With DFT (r2SCAN), we obtain for Ca9Ge2S8 (P2, No. 3) a net magnetization of 0.00 Bohr magnetons per atom.

With DFT (r2SCAN), we obtain for TiGe2O6 (Pbcn, No. 60) a net magnetization of 0.00 Bohr magnetons per atom.

With DFT (r2SCAN), we obtain for La4MgBi2 (I-42d, No. 122) a volume of 34.9 Å³ per atom.

Calculations on CuAl(1 0 0) surface (Pnma, No. 62) with DFT (r2SCAN) yield an electron work function of 4.06 eV.

Calculations on KSc3Te4 (R-3m) with r²SCAN+rVV10 yield a volume of 28.7 Å³ per atom.

Calculations on Zr2Si2SbTe (P4mm, No. 99) with DFT (r2SCAN) yield a calculated bandgap energy of 0.00 eV.

Calculations on BaSr2As2S6 (Cc, No. 9) with optB86b-vdW yield a volume of 25.7 Å³ per atom.

With HSE06+D3, we obtain for NbSCl (P-3m1, No. 164) a net magnetization of 0.00 Bohr magnetons per atom.

With DFT (r2SCAN), we obtain for monticellite (CaMgSiO4) a crystallographic density D_x of 3.07 g/cm^3, a decomposition energy (negative if stable) of -14 meV/atom and a cohesive energy per atom of 6.04 eV/atom. Experimentally, CaMgSiO4 (Pnma) has a density of 3.03 g/cm³ (olivine).

With DFT (r2SCAN), we obtain for ScAuGe (P63mc) an incompressibility of 112 GPa.

With r²SCAN+rVV10, we obtain for Ta13S27 (R3) a crystallographic density D_x of 6.43 g/cm^3, a decomposition energy (negative if stable) of 52 meV/atom, a cohesive energy per atom of 5.92 eV/atom and a N(E_F) of 0.33 per eV per atom.

With the study of a defect (r²SCAN, along one configuration coordinate), we obtain for P at the S position (P_S) in SrCuZnGaS4 (Cc, No. 9) a room-temperature spectral width of the acceptor emission of 0.32 eV and a Huang-Rhys factor of the defect of 11.5.

Calculations on Ga4AsP3 (P-43m, No. 215) with r²SCAN+rVV10 yield a volume of 20.7 Å³ per atom.

Calculations on Y4Ga2O9 (P21/c, No. 14) with hybrid DFT (HSE06) yield a calculated bandgap energy of 5.22 eV.

Calculations on CsLaMgTe3 (Cmcm, No. 63) with hybrid DFT (HSE06) yield a calculated minimum direct band gap of 2.69 eV, a crystallographic density D_x of 4.52 g/cm^3 and a decomposition energy (negative if stable) of -6 meV/atom.

With r²SCAN+rVV10, we obtain for Ga3PSe3 (Cmc21, No. 36) a volume of 23.1 Å³ per atom.